First-principles data

Formula & Space group & Case & Theory & Remark & Result \\
\hline
Mo(HBr)(NH$_2$)Br$_3$* dissociation to Mo(NH$_2$)Br$_3$* + HBr* on β-Mo$_2$N(001) (Mo/N termination) & - & - & rev-vdW-DF2 & - & length of the breaking Mo-Br bond in the transition state 3.64 Å; magnitude of the imaginary frequency at the transition state in the rigid-slab approximation 206 cm-1; Bader charge on the adsorbate in the transition state (net) -1.09 e; ZPE correction to E$_a$,fwd -0.05 eV \\
Pt3Ga & I4/mcm & r2SCAN structure & LAK + Boltzmann transport with a constant relaxation time & the same calculation in r2SCAN missed its lab check on Hall coefficients for a constant mean free path; the lattice has imaginary phonons at 295 K in one or more functionals; the mean Hall coefficient's sign depends on the scattering that is assumed & weak-field ordinary Hall coefficient at 295 K with the magnetic field along the a axis 0.371 ×10⁻¹⁰ m³/C; low-field ordinary Hall coefficient R$_H$ at 295 K for B ∥ c 1.42 ×10⁻¹⁰ m³/C; direction-averaged ordinary low-field Hall coefficient R$_H$ at 295 K (negative for electrons) 0.720 ×10⁻¹⁰ m³/C \\
bare tungsten(110) & - & reaction [C4H7O]* + Hf(NMe2)4 → NMe2* + [C4H7O]Hf(NMe2)3* (Hf(NMe2)4 = tetrakis(dimethylamido)hafnium) at a full inhibitor layer of butanal (bound by butanal → C4H7O* + ½ H2; 4.0 per nm²), less one molecule per cell,, 1.48 nm² cell, gas at 10 Pa & transition-state theory on rev-vdW-DF2//r²SCAN+rVV10 & not checked against measurements; with estimated vibrations & common logarithm of the forward reaction rate coefficient (per second, from the adsorbed state) at 250 °C -5.3 \\
gaseous AuMe(PF3) & - & name: methyl(trifluorophosphine)gold & ωB97M-V//ωB97X-D3(BJ) & - & C 2p AO contribution to the ionized MO (vertical ionization) 54 %; Au 6s AO contribution to the ionized MO (vertical ionization) 26 %; Au 5d AO contribution to the ionized MO (vertical ionization) 9 %; RMS radius of the orbital vacated by vertical ionization 1.6 Å \\
monoclinic HfO2 & P21/c & Zr on Hf's site next to interstitial O, charge 0, on the O site with 3 Hf at 2.04 to 2.14 Å & r²SCAN & - & O Bader charge averaged over 2 atoms of the type with the lower signed value among 2 types 3.5 Å from the defect center -1.35 e; partial charge q from Bader analysis of one O atom 3.5 Å away from the defect center, the higher in signed value of 2 types there -1.27 e; O Bader charge (one atom, 3.6 Å from the defect center) -1.28 e; O Bader charge (one atom, 3.9 Å from the defect center) -1.35 e; O Bader charge (one atom, 5.1 Å from the defect center) -1.35 e \\
second transition state in the aqueous cleavage of the B-F bond of [B(OH)3-F]⁻ by water & - & 3 further explicit waters, in pure water, dissociative path; at this point: B-O forms & B3LYP-D4/C-PCM & - & B(central)–F(leaving) bond length 3.746 Å; imaginary frequency magnitude 221 cm-1; B···O distance for the bond being formed 1.924 Å; angle θ between the incipient bond and the bond to the leaving group (LG) 38 degrees \\
OH-terminated wz-CoO(0001), 5.7 bridge-bonded OH per nm², a model for cobalt's native oxide & - & reaction [C2H3O2]* + MoO2Cl2 → Cl* + [C2H3O2]MoO2Cl* at a full inhibitor layer of acetic acid (bound by AcOH + OH* → C2H3O2* + H2O; 5.7 per nm²), 1.40 nm² cell, gas at 10 Pa & transition-state theory on r²SCAN+rVV10 & not checked against measurements; from a constrained structure, not a true saddle; in the adsorbed product the ligand only bridges to the surface; with estimated vibrations & log10(k$_{rev}$/s⁻¹) at 400 °C 10.1 \\
gaseous Zr(allyl)Cl3⁻ & - & doublet, anion of: (allyl)trichlorozirconium & ωB97X-D3(BJ) & - & Hirshfeld ρ$_s$ per Cl atom 0.04 \\
c-Si & - & substitutional tantalum, neutral, 1 unpaired electron, 1e20 defects/cm³ & r²SCAN + T-matrix and Boltzmann transport & this method missed its lab check; leaves out scattering by the defect's spin or reorientation; rough, as its electronic state depends on the k-points; sensitive to a small gap between the defect's levels & relative reduction in κ$_{ph}$ (300 K) 70 %; 1/κ$_{defective}$ − 1/κ$_{pristine}$ at room temperature 14 m K/kW \\
gas-phase protonolysis TS for MoCl$_4$ + HCOOH → Mo(HCOO)Cl$_3$ + HCl & - & triplet path & ωB97X-D3(BJ) & - & imaginary frequency magnitude 111 cm-1; total Hirshfeld charge of the reactant 1 fragment 0.11 e; integrated spin density on the atoms of reactant 1 1.93 \\
transformation of HF plus SiH$_3$(GeH$_3$) into SiH$_3$F plus GeH$_4$ under aqueous conditions & - & undissociated molecules at 1 mol/L in pure water, no explicit solvent & ωB97M-V/SMD//B3LYP-D4 & checked against only a few measurements; the continuum hydrates HF too weakly & change in Gibbs energy on reaction at 25 °C -100.3 kJ/mol; E$_{el}$(products) − E$_{el}$(reactants) -94.6 kJ/mol \\
gas-phase reaction ZnClI → ZnCl + I & - & - & a collision-limit estimate on ωB97M-V//PBE0-D3(BJ) & not checked against measurements & log10 of the upper-bound first-order rate constant (s⁻¹) in the high-pressure limit at 200 °C -17.3; log10 of the upper-bound first-order rate constant (s⁻¹) in the high-pressure limit at 300 °C -11.4; log10 of the upper-bound first-order rate constant (s⁻¹) in the high-pressure limit at 400 °C -7.3 \\
NH adsorbed on Ru/Si-terminated CsCl-type RuSi(110) & - & 0.97 nm² cell & optB88-vdW//rev-vdW-DF2 & not checked against measurements; the surface itself rearranges & average formation energy per adsorbate at a coverage of 10.3 nm⁻², relative to gas-phase NH$_3$ and H$_2$ -0.16 eV; average formation energy per adsorbate at a coverage of 12.3 nm⁻², relative to gas-phase NH$_3$ and H$_2$ -0.08 eV; average formation energy per adsorbate at a coverage of 14.4 nm⁻², relative to gas-phase NH$_3$ and H$_2$ 0.10 eV; average formation energy per adsorbate at a coverage of 16.5 nm⁻², relative to gas-phase NH$_3$ and H$_2$ 0.25 eV \\
gas-phase reaction CH3CH(CH3)CH2CH(CH3)CH3 → CH3CH(CH2)CH3 + CH3CHCH3 & - & - & a collision-limit estimate on CCSD(T)//PBE0-D3(BJ) with Lindemann falloff & not checked against measurements & decadic logarithm of the maximum rate coefficient in s⁻¹ at 300 °C in 100 Pa of N$_2$ -11.8 \\
monoclinic HfO2(010) between W(110) electrodes & - & O atom (bonded to 3 Hf at 2.03 to 2.15 Å; 4.4 Å into the monoclinic HfO2(010) from the electrode's outer plane) in a stack & r²SCAN & one small model of the interface & oxygen net charge from Bader partitioning of the ground-state density -1.34 e; on-site electron population difference, core-hole state minus ground state, in bands within ~1 eV of E$_F$ 0.00 \\
Nb(110) with 3.3 Cl/nm² on the terrace & - & etch step *NbCl4 + *Cl → NbCl5(g) (the Nb is an adatom, and takes Cl from the terrace), 1.23 nm² cell & r²SCAN+rVV10 & not checked against measurements & ΔE$_{rxn}$ including desorption of the products 7.47 eV \\
diffusion of the Co vacancy along the coincidence interface of B20 CoSi(001) with Ta-terminated WC-type TaN(0001) & - & matched at 8:21 surface cells, rotated by 0°, TaN strained by -0.5% and -1.5% & RPBE & the same calculation in r2SCAN missed its lab check; an idealized interface; not relaxed in its magnetic state; the saddle's electronic state is unsure; the interface was relaxed in a higher electronic state & excess migration barrier over bulk for the easiest direction -0.40 eV; migration barrier in the easiest direction minus the bulk's, plus the segregation energy -0.75 eV \\
α-Ga$_2$O$_3$ & No. 167 & lithium interstitial defect, charge +1, no free-carrier scattering, 1e20 defects/cm³ & r²SCAN + T-matrix and Boltzmann transport & this method missed its lab check on dopants that give free carriers; the defect's scattering is probably a little low & average inverse relaxation time for phonon-defect scattering at 1.5 THz (force-constant change ΔK only) 0.50 ns⁻¹; average inverse relaxation time for phonon-defect scattering at 2 THz (force-constant change ΔK only) 1.6 ns⁻¹; average inverse relaxation time for phonon-defect scattering at 3 THz (force-constant change ΔK only) 13 ns⁻¹; average inverse relaxation time for phonon-defect scattering at 4 THz (force-constant change ΔK only) 59 ns⁻¹; average inverse relaxation time for phonon-defect scattering at 6 THz (force-constant change ΔK only) 46 ns⁻¹; average inverse relaxation time for phonon-defect scattering at 8 THz (force-constant change ΔK only) 81 ns⁻¹ \\
gaseous WH3⁺ & - & quintet, rearranged, cation of: tungsten trihydride & PBE0-D3(BJ)//ωB97X-D3(BJ) & a ground state's spin is unsure & ΔE$_{elec}$(triplet − quintet) 0.25 eV \\
180° domain boundary on (11$\bar{2}$0) in wurtzite Al$_{0.500}$Mg$_{0.250}$Zr$_{0.250}$N & - & the armchair inversion boundary, one random arrangement of 240 sites & PBEsol on r²SCAN+rVV10 geometries & not checked against measurements; the walls aren't all flat & areal energy density of the domain wall 159 mJ/m²; mean ΔE$_{DW}$,mig (flat wall, single step) 93 mJ/m² \\
aqueous [Hg(C2H3O2)(H2O)3]⁺ & - & tetrahedral, singlet, ligand bound by 1 carboxyl O; ligand, in any protonation state: acetate & B3LYP-D4/C-PCM with 12 explicit outer waters & a structure keeps a stray imaginary mode & avg. d(Hg–O_carboxyl) 2.171 Å; average mercury–water bond length 2.334 Å; number of solute–H···OH₂ hydrogen bonds to the outer waters 6; number of hydrogen bonds accepted from outer-sphere water molecules 4 \\
ZrO$_2$ + 6.25 at.% Ge (cation basis), orthorhombic Pbca, antipolar & - & clamped to the polar phase's (111) plane at -2% biaxial strain, in its own lowest orientation, one quasi-random Zr30Ge2O64 cell & r²SCAN+rVV10 & - & mean atomic charge of Ge from Bader analysis 2.51 e; mean atomic charge of Zr from Bader analysis 2.69 e; mean atomic charge of O from Bader analysis -1.34 e \\
SiCl$_2$N(C(CH$_3$)(NCH(CH$_3$)$_2$))(CH(CH$_3$)$_2$)* → iPr-amd* + SiCl$_2$* on the Co/Si-terminated CoSi(100) surface & - & iPr-amd: N,N'-diisopropylacetamidinate & harmonic transition-state theory on RPBE//rev-vdW-DF2 & - & log₁₀ of the forward rate constant k$_f$ (s⁻¹) at 200 °C 12.2; log₁₀ of the forward rate constant k$_f$ (s⁻¹) at 300 °C 12.4; log₁₀ of the forward rate constant k$_f$ (s⁻¹) at 400 °C 12.5; log10 k$_b$ (s⁻¹ per site, unit coverages) at 300 °C 7.1 \\
pair of neutral Xe and Ta atoms in vacuum & - & lowest electronic state found, spin-unrestricted & scalar-relativistic r²SCAN & - & S² expectation value at an internuclear distance of 0.4 Å 0.76; S² expectation value at an internuclear distance of 0.45 Å 0.92; S² expectation value at an internuclear distance of 0.5 Å 1.75; S² expectation value at an internuclear distance of 0.6 Å 0.75; S² expectation value at an internuclear distance of 0.7 Å 0.77; S² expectation value at an internuclear distance of 0.8 Å 0.76 \\
AlHCl2 adsorbed on Al/Sc-terminated Al3Sc(111) & - & - & rev-vdW-DF2 & this method missed its lab check on binding energies & free energy of adsorption with harmonic vibrational contributions at 200 °C and 10 Pa -0.44 eV; free energy of adsorption with harmonic vibrational contributions at 300 °C and 10 Pa -0.19 eV; free energy of adsorption with harmonic vibrational contributions at 400 °C and 10 Pa 0.05 eV \\
surface reaction cyclo[C(CCH$_3$)CCHCHCH](ads) → cyclo[C(CCH$_2$)CCHCHCH](ads) + H(ads) on NiSi(111) with mixed Ni/Si termination & - & - & RPBE//rev-vdW-DF2 & not checked against measurements & ΔE of reaction with adsorbates at infinite separation 0.15 eV \\
Pt(111) with 0.9 Cl/nm² on the terrace & - & etch step *PtCl3 + *Cl → PtCl4(g) (the Pt is an adatom, and takes Cl from the terrace), 1.07 nm² cell & transition-state theory on rev-vdW-DF2//r²SCAN+rVV10 & not checked against measurements; its electronic state is in doubt; the products lie above the transition state & log10 of the rate constant for crossing the barrier (in s⁻¹) at 25 °C 4.6; log10 of the rate constant for crossing the barrier (in s⁻¹) at 250 °C 8.1; log10 of the rate constant for crossing the barrier (in s⁻¹) at 600 °C 9.9 \\
perovskite-type SrHfO$_3$ & - & (001) film at -3% biaxial strain, space group I4/mcm & LDA & not checked against measurements; its symmetry isn't settled & calculated bandgap 3.99 eV \\
gas-phase formation of Zn(SiH$_3$)(CH$_3$) and SiH$_3$CH$_3$ from Zn(CH$_3$)$_2$ and Si$_2$H$_6$ by silylation & - & - & ωB97X-D3(BJ) & - & reaction entropy change ΔS at 298 K and a pressure of 1 bar -0.2 J/(mol K); zero-point energy difference (products minus reactants) 3.0 kJ/mol \\
O-deficient site (V_O) with added F close to the a-Al$_2$O$_3$/a-InGaZnO$_4$ interface & - & 2.5 Å into the amorphous InGaZnO4 from interface 2 & HISS & one site in one model; a nearby site is lower; a lower state of another sort isn't counted; a lower structure may be missing; not checked against measurements & detachment energy of fluorine as a free atom when the Fermi level lies at the valence band edge of amorphous InGaZnO$_4$ 2.13 eV; binding energy E$_b$ referenced to an isolated F atom, positive for a bound state, for the Fermi level at the middle of the amorphous InGaZnO$_4$ band gap 3.91 eV \\
CH3 adsorbed on hydroxylated α-Al2O3(0001), with 15.3 bridging OH per nm² & - & coverage 0.73 per nm², intact & rev-vdW-DF2//r²SCAN+rVV10 & not checked against measurements & binding energy to the surface (negative if bound) -0.21 eV \\
Ti-substituted Pca2₁ ZrO$_2$, 6.25% of cation sites & - & (111) film at 0% biaxial strain, one quasi-random Zr30Ti2O64 cell, uniform polarization reversal with the polar and spacer layers swapping roles & r²SCAN+rVV10 & the band's highest image may be no saddle & V/N$_{cation}$ at the transition state 33.70 Å³; calculated bandgap (at the transition state) 3.58 eV \\